Computed values

| formula | case | functional | remark | adsorption energy (negative if bound) [eV] |
|---|---|---|---|---|
| BCl₃ adsorbed on H-terminated Si(111), with one H on each top Si atom | not dissociated, surface concentration 0.87E14 cm-2 | RPA@PBEsol//r2SCAN+rVV10 | not checked against measurements | -0.21 |
| GaMe3 adsorbed on chlorinated rutile TiO2(110), with 2.6 terminal Cl and 2.6 bridging Cl per nm² | not dissociated, surface concentration 0.87E14 cm-2 | rev-vdW-DF2//r2SCAN+rVV10 | not checked against measurements; depends on the slab's thickness; at best metastable, as a reacted form is lower in r2SCAN+rVV10 | -0.71 |
| MeNH2 adsorbed on Si0.5Ge0.5(100)-(2×1), with one H on each dimer atom | not dissociated, surface concentration 0.82E14 cm-2 | RPA+rSE@PBEsol//r2SCAN+rVV10 | not checked against measurements; one random arrangement of the alloy | -0.34 |
| acetylacetone (enol) adsorbed on amorphous SiO2 with 4.1 OH per nm² | not dissociated, surface concentration 0.69E14 cm-2 | rev-vdW-DF2//r2SCAN+rVV10 | the same calculation in r2SCAN+rVV10 missed its lab check; one small patch, and a learned potential made the glass; the surface is metastable, as it has a lower form | -1.07 |
| HCl on amorphous HfO₂ (6.7 F per nm²) | not dissociated, surface concentration 0.84E14 cm-2 | RPA@PBEsol//r2SCAN+rVV10 | not checked against measurements; one small patch, and a learned potential made the glass; the surface is metastable, as it has a lower form; at best metastable, as a reacted form is lower in r2SCAN+rVV10 | -0.49 |
| N₂H₄ adsorbed on Mo(110) in the presence of 1.1 preadsorbed ethylbenzene molecules per nm² | 1.75 nm² cell, PhEt: ethylbenzene | RPBE//rev-vdW-DF2 | the same calculation in rev-vdW-DF2 missed its lab check on clean surfaces | -0.70 |
| clean Cu₂O(111) with adsorbed PH₃ | not dissociated, surface concentration 0.81E14 cm-2 | RPBE-D3//r2SCAN+rVV10 | not checked against measurements; distant slab atoms move, so it may depend on the cell's size; the surface is metastable, as it has a lower form | -1.58 |
| ZnEt2 adsorbed on GaN(0001), with NH2 on three in four of the top Ga atoms and NH3 on the rest | coverage 0.95 per nm², intact | rev-vdW-DF2//r2SCAN+rVV10 | not checked against measurements; the slab has an unscreened polarization field | -0.44 |